First-principles data

| Compound | System | Method | Remark | E_seg at the most stable segregation site, relative to a substitutional site in bulk CuAl₂ (negative if bound) [eV] |
|---|---|---|---|---|
| Cl_Cu at the (112)[1-10] symmetric tilt grain boundary in θ-CuAl₂ | 0.83 nm² per solute atom | RPBE | not checked against measurements; the solute relaxes over 1 Å off that site | -1.33 |